Computed values

With DFT-HSE06, we obtain for Ca2Fe2Ge2C (C2/m, monoclinic) an E_f of 0.06 eV/atom.
Calculations on Mg4CdO5 (I4/m, tetragonal) with WC (remark: doubtful) yield a hole conductivity effective mass (directional harmonic mean) of 1.587 m_0.
Calculations on LuPd2Sn (Fm-3m) with r2SCAN+SOC yield a N(E) within ~0.2 eV of EF of 0.411 states/eV per atom and an avg. Fermi velocity vF of 6.040 10⁵ m/s.
Calculations on Rh2Co3Ni (C2/m, monoclinic) with DFT-HSE06 yield an E_f of -0.21 eV/atom.
Calculations on BaPdF6 (Fm-3m) with SevenNet-l3i5 (machine-learned potential) yield a volume per atom of 23.2 Å^3/atom.
Calculations on In4BiSb3 (P-43m, cubic) (+2.4% uniaxial strain parallel to [001]) with MACE-MPA-0 (machine-learned potential) yield a volume per atom of 37.1 Å^3/atom.
With PBEsol+U, we obtain for Sc3ZnC (P63/m, hexagonal) a N(E) within ~0.2 eV of EF of 0.749 states/eV per atom.
Calculations on LaTi2Ir2 (I4/mmm, tetragonal) with DFT-PBEsol yield an elastic stiffness c33 of 194.0 GPa, an elastic stiffness c44 of 28.16 GPa, an isotropically averaged Drude plasma energy of 3.465 eV, a ħω_p,ab of 3.735 eV, a free-carrier plasma energy in the c direction of 2.848 eV and a directionally averaged resistivity–mean free path product of 13.72 10⁻¹⁶ Ω m².
With DFT-HSE06, we obtain for Cd3AsClI2 (Pm) (remark: without LO-TO splitting) a highest-frequency Γ mode without LO–TO splitting of 237 1/cm.
With DFT (LDA), we obtain for HfZrTi2N4 (Cmmm, orthorhombic) an E_f of -2.14 eV/atom.
Calculations on Li3BiS4 (I-42m) with DFT-PBEsol yield a lowest ω_opt(Γ) (< 0 if imaginary) of 82.70 1/cm.
Calculations on Hf4Si3Ge (Pm, monoclinic) with DFT-r2SCAN yield an average distance d_avg from Si to the 9 nearest atoms of 2.694 Å and an average distance d_avg from Ge to the 9 nearest atoms of 2.726 Å.